r2SCAN+U predicts that O$_{12}$PuTa$_3$Tl$_2$ (R$\bar{3}$m) has a 6s-projected electron count per Tl site in the occupied bands of 1.9, an occupied Tl 6s band centre relative to the VBM of -3.12 eV, a 6p-projected electron count per Tl site in the occupied bands of 0.3, an occupied Tl 6p band centre relative to the VBM of -2.64 eV, a 6d-projected electron count per Pu site in the occupied bands of 1.6 and an occupied Pu 6d band centre relative to the VBM of -3.75 eV.
DFT (r2SCAN) predicts that orthorhombic NiTmGe₂ (Cmcm) has a 4p-projected electron count per Ge site in the occupied bands of 2.9 and an occupied Ge 4p band center relative to the Fermi level of -3.89 eV.
r2SCAN+rVV10 predicts that Ag$_2$CuSe$_4$Te (I$\bar{4}$) has a 5p-projected electron count per Te site in the occupied bands of 3.3, a 4p-projected electron count per Se site in the occupied bands of 4.6 and an occupied Se 4p band center relative to the Fermi level of -3.31 eV.
DFT (r2SCAN) gives lanthanum aluminum germanide (LaAlGe) (P$\bar{6}$m2) a 4s-projected electron count per Ge site in the occupied bands of 1.2, an occupied Ge 4s band center relative to the Fermi level of -9.66 eV, a 4p-projected electron count per Ge site in the occupied bands of 3.0 and an occupied Ge 4p band center relative to the Fermi level of -3.36 eV.
DFT (r2SCAN) gives Ag$_2$AsBaGe (I4mm) a 5p-projected electron count per Ba site in the occupied bands of 6.0, an occupied Ba 5p band center relative to the Fermi level of -13.56 eV, a 4d-projected electron count per Ag site in the occupied bands of 9.8, an occupied Ag 4d band center relative to the Fermi level of -4.89 eV, a 4s-projected electron count per Ge site in the occupied bands of 1.6 and an occupied Ge 4s band center relative to the Fermi level of -8.54 eV.
r2SCAN+rVV10 gives AgK$_4$S$_8$U$_3$ (R$\bar{3}$m) a 3p-projected electron count per K site in the occupied bands of 6.0, an occupied K 3p band center relative to the Fermi level of -14.63 eV, a 4d-projected electron count per Ag site in the occupied bands of 9.9, an occupied Ag 4d band center relative to the Fermi level of -3.67 eV, a 6d-projected electron count per U site in the occupied bands of 2.3 and a 5f-projected electron count per U site in the occupied bands of 2.9.
DFT (r2SCAN) gives Fe$_2$Mo$_4$N (Fd$\bar{3}$m) a 4d-projected electron count per Mo site in the occupied bands of 5.1, an occupied Mo 4d band center relative to the Fermi level of -2.97 eV, a 3d-projected electron count per Fe site in the occupied bands of 6.6, an occupied Fe 3d band center relative to the Fermi level of -2.99 eV, a 2p-projected electron count per N site in the occupied bands of 4.0 and an occupied N 2p band center relative to the Fermi level of -6.55 eV.
DFT (r2SCAN) predicts that monoclinic PdRhSr₃ (P2₁/c) has a 4d-projected electron count per Rh site in the occupied bands of 9.0, an occupied Rh 4d band center relative to the Fermi level of -1.49 eV, a 4d-projected electron count per Pd site in the occupied bands of 9.7 and an occupied Pd 4d band center relative to the Fermi level of -2.50 eV.
r2SCAN+rVV10 predicts that GaLa$_4$S$_2$Se (P2/m) has a 4p-projected electron count per Ga site in the occupied bands of 2.1, an occupied Ga 4p band center relative to the Fermi level of -0.83 eV, a 4p-projected electron count per Se site in the occupied bands of 4.5, an occupied Se 4p band center relative to the Fermi level of -4.05 eV, a 3p-projected electron count per S site in the occupied bands of 4.5 and an occupied S 3p band center relative to the Fermi level of -4.41 eV.
DFT (r2SCAN) gives Ti3InCN (P-3m1) a 3d-projected electron count per Ti site in the occupied bands of 2.7, an occupied Ti 3d band center relative to the Fermi level of -2.85 eV, a 5s-projected electron count per In site in the occupied bands of 1.1, an occupied In 5s band center relative to the Fermi level of -5.79 eV, a 5p-projected electron count per In site in the occupied bands of 2.3 and an occupied In 5p band center relative to the Fermi level of -3.14 eV.
r2SCAN+rVV10 predicts that zinc telluride (ZnTe) (P$\bar{3}$m1) has a 3d-projected electron count per Zn site in the occupied bands of 10, an occupied Zn 3d band centre relative to the VBM of -7.14 eV, a 5s-projected electron count per Te site in the occupied bands of 1.9, an occupied Te 5s band centre relative to the VBM of -11.09 eV, a 5p-projected electron count per Te site in the occupied bands of 4.9 and an occupied Te 5p band centre relative to the VBM of -2.46 eV.
DFT (r2SCAN) gives AgCaCoGe (P4/nmm) a 4p-projected electron count per Ge site in the occupied bands of 3.4 and an occupied Ge 4p band center relative to the Fermi level of -3.15 eV.
DFT (r2SCAN) gives Sc8CoIn3 (P63mc) a 5p-projected electron count per In site in the occupied bands of 2.9 and an occupied In 5p band center relative to the Fermi level of -1.92 eV.
DFT (r2SCAN) gives CuF$_6$RbRu (C2/c) a 4p-projected electron count per Rb site in the occupied bands of 6.0, an occupied Rb 4p band centre relative to the VBM of -10.75 eV, a 3d-projected electron count per Cu site in the occupied bands of 9.2, an occupied Cu 3d band centre relative to the VBM of -2.64 eV, a 4d-projected electron count per Ru site in the occupied bands of 6.0 and an occupied Ru 4d band centre relative to the VBM of -2.61 eV.
r2SCAN+U predicts that MoNb$_3$O$_{24}$P$_6$ (R3) has a 4d-projected electron count per Nb site in the occupied bands of 2.5, an occupied Nb 4d band centre relative to the VBM of -6.33 eV, a 4d-projected electron count per Mo site in the occupied bands of 4.0, an occupied Mo 4d band centre relative to the VBM of -2.45 eV, a 3p-projected electron count per P site in the occupied bands of 1.0 and an occupied P 3p band centre relative to the VBM of -6.86 eV.
r2SCAN+rVV10 predicts that Bi$_2$Hf$_3$Te$_2$ (C2/m) has a 5d-projected electron count per Hf site in the occupied bands of 3.0, an occupied Hf 5d band center relative to the Fermi level of -2.58 eV, a 6s-projected electron count per Bi site in the occupied bands of 1.7, an occupied Bi 6s band center relative to the Fermi level of -11.25 eV, a 6p-projected electron count per Bi site in the occupied bands of 3.5 and an occupied Bi 6p band center relative to the Fermi level of -2.87 eV.
DFT (r2SCAN) predicts that As$_4$Hf$_2$NiPd$_3$Zr (Pm) has a 4d-projected electron count per Pd site in the occupied bands of 9.2, an occupied Pd 4d band center relative to the Fermi level of -3.93 eV, a 4s-projected electron count per As site in the occupied bands of 1.5, an occupied As 4s band center relative to the Fermi level of -12.13 eV, a 4p-projected electron count per As site in the occupied bands of 3.7 and an occupied As 4p band center relative to the Fermi level of -4.27 eV.
DFT (r2SCAN) predicts that B$_4$Sc (P4/mbm) has a 3d-projected electron count per Sc site in the occupied bands of 1.7, an occupied Sc 3d band center relative to the Fermi level of -3.19 eV, a 2p-projected electron count per B site in the occupied bands of 2.5 and an occupied B 2p band center relative to the Fermi level of -5.58 eV.
DFT (r2SCAN) gives Au$_8$Ga$_2$Mn (C2/m) a 3d-projected electron count per Mn site in the occupied bands of 5.4, an occupied Mn 3d band center relative to the Fermi level of -3.72 eV, a 5d-projected electron count per Au site in the occupied bands of 9.7, an occupied Au 5d band center relative to the Fermi level of -4.94 eV, a 4s-projected electron count per Ga site in the occupied bands of 1.4 and an occupied Ga 4s band center relative to the Fermi level of -6.83 eV.
r2SCAN+U predicts that Cu$_2$FeO$_6$Sb (P1) has a 5p-projected electron count per Sb site in the occupied bands of 1.1, an occupied Sb 5p band centre relative to the VBM of -5.36 eV, a 2p-projected electron count per O site in the occupied bands of 5.1 and an occupied O 2p band centre relative to the VBM of -3.24 eV.
DFT (r2SCAN) predicts that Hf$_6$In$_5$Sb (Cmmm) has a 5s-projected electron count per Sb site in the occupied bands of 1.4, an occupied Sb 5s band center relative to the Fermi level of -10.44 eV, a 5p-projected electron count per Sb site in the occupied bands of 3.3 and an occupied Sb 5p band center relative to the Fermi level of -4.25 eV.
r2SCAN+U gives K3Ni2O4 (P21/m) a 3p-projected electron count per K site in the occupied bands of 5.9, an occupied K 3p band centre relative to the VBM of -13.32 eV, a 3d-projected electron count per Ni site in the occupied bands of 8.3, an occupied Ni 3d band centre relative to the VBM of -2.66 eV, a 2p-projected electron count per O site in the occupied bands of 5.1 and an occupied O 2p band centre relative to the VBM of -2.88 eV.
r2SCAN+rVV10 gives Br$_9$K$_3$Ru$_2$ (P6$_3$/m) a 3p-projected electron count per K site in the occupied bands of 6.0, an occupied K 3p band centre relative to the VBM of -13.03 eV, a 4d-projected electron count per Ru site in the occupied bands of 6.8, an occupied Ru 4d band centre relative to the VBM of -2.20 eV, a 4p-projected electron count per Br site in the occupied bands of 5.4 and an occupied Br 4p band centre relative to the VBM of -2.62 eV.
DFT (r2SCAN) gives Co$_3$Ga$_5$Mg$_2$ (C2/c) a 3d-projected electron count per Co site in the occupied bands of 8.0, an occupied Co 3d band center relative to the Fermi level of -1.69 eV, a 4s-projected electron count per Ga site in the occupied bands of 1.2, an occupied Ga 4s band center relative to the Fermi level of -6.72 eV, a 4p-projected electron count per Ga site in the occupied bands of 2.5 and an occupied Ga 4p band center relative to the Fermi level of -3.85 eV.